First-principles data

We ran r2SCAN+rVV10 on Ag1 At4 Cs2 Fr1 (I-42m) and found that its net moment is 0.00 μB per atom.
When F6 O5 S3 (P1) is calculated with r2SCAN+D4, the net moment is 0.00 μB per atom.
When Al2 K2 O7 Sb2 (P-3m1) is calculated with r2SCAN+rVV10, the net moment is 0.00 μB per atom.
We ran r2SCAN on Ca3MnNi8 (R3m) and found that its net moment is 0.55 μB per atom.
When Si1 Te2 Ti5 (I4/mcm) is calculated with r2SCAN, the net moment is 0.00 μB per atom.
When Na3 O13 W4 (I4/mmm) is calculated with r2SCAN, the net moment is 0.00 μB per atom.
We ran r2SCAN on AgV2S4 (C2/m) (remark: the magnetic order is undecided) and found that its net moment is 0.43 μB per atom.
When Eu1 Pb3 Se4 (Cmmm) is calculated with r2SCAN+rVV10 (remark: the magnetic order is undecided), the net moment is 0.87 μB per atom.